First-principles data

Si(100)-2×1 with both atoms of every dimer capped by a single H, reaction Si-H* + MoO2Cl2 → Si-Cl* + MoHO2Cl (ligand's swap with surface hydrogen), 1.18 nm² supercell
functional: transition-state theory on RPBE//r2SCAN+rVV10
remark: not checked against measurements
log10 of the rate in s⁻¹ per unoccupied site for gas-phase reactant at 1 Torr crossing the barrier at 100 °C: -20.9
log10 of the rate in s⁻¹ per unoccupied site for gas-phase reactant at 1 Torr crossing the barrier at 200 °C: -16.3
log10 of the rate in s⁻¹ per unoccupied site for gas-phase reactant at 1 Torr crossing the barrier at 300 °C: -13.4
log10 of the rate in s⁻¹ per unoccupied site for gas-phase reactant at 1 Torr crossing the barrier at 400 °C: -11.3